We ran B3LYP-D4/C-PCM on the reaction of the OH⁻ anion with Ga(OH)₂(H₂O)–NH₂ (model compound for GaN) that cleaves the Ga–N linkage in water (3 additional explicit water molecules, 1 M etchant, hydrolysis) (remark: this method missed its lab check; the metal has fewer neighbors than in many solids, so may react far more easily than its film; the metal may hold too few waters; ωB97M-V's barriers on metals are below measured ones) and found that its Gibbs energy rise at 25 °C (between the two points that set ωB97M-V's barrier) is 3.3 kJ/mol.
When Al on Ti's site in rutile TiO2 (space group P42/mnm) is calculated with r²SCAN, the Bader charge of the Al atom (defect charge -1) is 2.60 e.
When a Hf atom (bonded to 4 Cl, and to 2 N of the surface) of intact adsorbed HfCl4 on AlN(10-10), with one NH2 on each top Al and one H on each top N (coverage 1.08 per nm²) is calculated with HSE06 ΔSCF on r2SCAN+rVV10 geometries (remark: not checked against measurements; less sure for a transition metal in a compound), the core-level Hf 4f7/2 binding-energy shift (relative to Hf bonded to 4 Cl in gaseous HfCl4) is -3.26 eV.
We ran RPBE on rescaled r2SCAN geometries on a free-standing 1.14 nm thick (100) film of Rh (space group Fm-3m) (6 atomic layers, with 6.9 H atoms/nm² adsorbed in an ordered layer on the top face) (remark: not checked against measurements) and found that its adsorption energy per H atom (against ½ H2, negative if bound, without zero-point energy) is -0.37 eV.